DFT results

hexagonal sodium aluminum bismuth hydride (NaAlBiH) [P6_3mc] by vdW-DF-cx (remark: without LO-TO splitting) -> highest optical phonon frequency at Γ 1594 cm⁻¹